Task: estimate the r²SCAN+SOC result for HfSc$_5$Au$_8$ (Cmmm) (remark: doubtful: it includes the strain energy of another functional's geometry).
Answer: ΔE$_f$ -0.74 eV atom⁻¹

Q: What does hybrid DFT (HSE06) give for A15 Ta$_3$Sn?
A: The DOS within ~0.4 eV of E$_F$ is 0.797 states/eV per atom.

Q: What does DFT (r2SCAN) give for neutral C at an interstitial site in Hf$_2$Pt$_9$Pd (P4/mmm) (24-atom cell, from the pure elements) (remark: doubtful)?
A: The ΔE$_f$ is 1.05 eV.

Task: estimate the MS-PBEl result for Hf$_2$C (110) (Fd$\bar{3}$m) (8.1 Å film) (remark: doubtful: it includes the strain energy of another functional's geometry).
Answer: γ$_{surf}$ 2.92 J m-2

Q: What does optB88-vdW give for YSc$_2$AlC (P4/mmm) (remark: doubtful: the average over energy may be far from the value at the Fermi level itself, and can even change the other way)?
A: The DOS within ~0.4 eV of E$_F$ is 0.432 states/eV per atom.

Task: estimate the DFT (LDA) result for an In dopant on a Sn site (site 1 of 3) in Fe$_5$Sn$_7$ (I4mm) (1 in 21).
Answer: DOS within ~0.4 eV of E$_F$ 0.748 states/eV per atom, spin polarisation near the Fermi level -29.65 %, M$_{tot}$ per cell 31.7 Bohr magnetons and maximum atom-resolved spin moment 2.385 Bohr magnetons

Q: What does DD-RSH-CAM give for a F dopant on an O site (6-fold site) in tetragonal SrTiO$_3$ (4.17% F)?
A: The calculated highest occupied to lowest unoccupied eigenvalue gap is 0.000 eV.

Task: estimate the DFT-PBEsol result for HfPtGe (Pnma).
Answer: calculated highest occupied to lowest unoccupied eigenvalue gap 0.000 eV

Q: What does Stillinger-Weber (force field) give for Hg$_2$Zn$_3$S$_2$Te$_3$ (Imm2)?
A: The volume is 26.7 Å³/atom.

Task: estimate the HSE03 result for TaSn (P213).
Answer: calculated VBM–CBM gap 0.00 eV

Task: estimate the BEEF-vdW result for an isolated sheet of VSn$_2$S$_4$Se$_2$ (C2/m) (1 layer).
Answer: work function 6.19 eV

Task: estimate the r²SCAN+rVV10 result for a neutral S vacancy (site 3 of 4) in TiSnS$_2$Se$_2$ (P3m1) (48-atom cell, from the pure elements) (remark: doubtful: it includes the strain energy of another functional's geometry).
Answer: ΔE$_f$ 2.52 eV

Task: estimate the PET-OMat-S (machine-learned potential) result for V$_4$Mo$_5$ (110) (I4/mmm) (12.9 Å film).
Answer: γ$_{surf}$ 2.67 J m-2

Q: What does PET-OMat-S (machine-learned potential) give for YbCeSe$_3$ (100) (Cmcm) (4.0 Å film)?
A: The γ$_{surf}$ is 0.43 J m-2.

Q: What does DFT (r2SCAN) give for Ti$_2$RuNi$_2$Al$_5$ (110) (P4/mmm) (4.1 Å film)?
A: The γ$_{surf}$ is 1.88 J m-2.

Task: estimate the SCAN+rVV10 result for SiTe (Cmc21).
Answer: ΔE$_f$ 0.02 eV atom⁻¹